[DFT-PBEsol] ScTaMn4 (P-6m2), +1.6% equibiaxial strain in (0001): density of states within about 0.4 eV of the Fermi level = 1.322 states/eV per atom, energy relative to the unstrained cell = 6.730 meV/atom, mean in-plane stress, positive in tension = 5.234 GPa
[DFT-PBEsol] GeSi7 (Cm), started as P1: volume = 20 Å³ per atom
[DFT-PBE] Sr2SiCO6 (R32), +1% equibiaxial strain in (0001): strain normal to the (0001) plane = -1.330 %
[DFT-PBE] ordered Mg0.5Zn0.5O (Cm), uniaxial strain ε = +1.5% along [010]: energy relative to the unstrained cell = 0.951 meV/atom, uniaxial stress, positive in tension = 1.722 GPa
[DFT-PBEsol] AlNbAs2I2, 2D sheet: computed smallest direct gap = 0.699 eV
[PET-OMat-S (machine-learned potential)] Ni4SiPd3 (Pm) (remark: without LO-TO splitting): highest zone-center phonon frequency = 333 cm⁻¹
[DFT-PBEsol] Na3Cl2Br (P-6m2), +1.5% equibiaxial strain in (0001): lattice constant a = 4.003 Å, lattice constant c = 10.44 Å, density = 2.518 g/cm³, mean distance to the nearest neighbour = 2.869 Å, shortest distance from Cl to its first shell of neighbours = 2.844 Å, longest distance from Cl to its first shell of neighbours = 2.904 Å
[rev-vdW-DF2] Ge4SSe2Te (Pm): lowest optical phonon at the zone centre (negative if imaginary) = 32.11 cm⁻¹